Calculated properties

When Sn3Se4Te2 (P3m1) is calculated with rev-vdW-DF2, the D(E) averaged from about 0.2 eV below to about 0.2 eV above EF is 0.473 states/eV per atom.
We ran DFT-PBEsol on Cu2TlAlSe4 (Ama2) and found that its volume is 23.3 A^3/atom.